{"formula": "HCOOH(ads) on Mo(110) precovered with cyclopentadienyl (Cp) groups at 2.3 per nm²", "case": "1.75 nm² cell", "xc": "rev-vdW-DF2", "shortest adsorbate-to-substrate O–Mo bond distance [angstrom]": 2.07, "shortest adsorbate-to-substrate C–Mo bond distance [angstrom]": 2.34, "maximum O–C bond distance in the adsorbate [angstrom]": 1.48, "carbon–hydrogen bond length in the adsorbate [angstrom]": 1.13, "oxygen–hydrogen bond length in the adsorbate [angstrom]": 0.98}